formula  case  method  remark  Gibbs energy of the third transition state relative to the separated reactants (H transfer, 25 °C) [kJ/mol]
HF attack on a SiF3-OSiH3 cluster representing SiO2 with Si–O bond rupture in aqueous medium  3 further explicit waters, etchant at 1 mol/L, associative path  PBE0-D3(BJ)/SMD//B3LYP-D4  this method missed its lab check; in ωB97M-V/SMD it lies below a neighboring minimum, so is no barrier from that side  15.5
the aqueous cleavage of the Si-O bond of SiF2-O in the ring SiF2O(SiH2O)3 (a cluster model of SiO2) by HF  3 further explicit waters, etchant at 1 mol/L, associative path  LC-ωPBE-D3(BJ)/SMD//B3LYP-D4  this method missed its lab check; in ωB97M-V/SMD it lies below a neighboring minimum, so is no barrier from that side  30.1